DFT results

compound & space group & theory & result \\
\hline
CrSI & P42/mmc & r²SCAN+rVV10 & energy above competing phases 45 meV/atom \\
Ag2NaSb & Cmcm & r2SCAN & energy above competing phases 22 meV/atom; states at Fermi level 0.32 per eV per atom \\
NiAs-type baria & P63/mmc & r2SCAN & energy above competing phases 15 meV/atom \\
Zn5Sb2Br4 & C2 & r²SCAN+rVV10 & energy above competing phases 49 meV/atom \\